| Compound | Symmetry | Theory | Remark | ΔE_mix vs. P-4m2 In2SbBi and P-4m2 Al2SbBi [meV atom⁻¹] |
|---|---|---|---|---|
| AlInSbBi | Pmm2, No. 25 | LDA | doubtful: it includes the strain energy of another functional's geometry | 7.558 |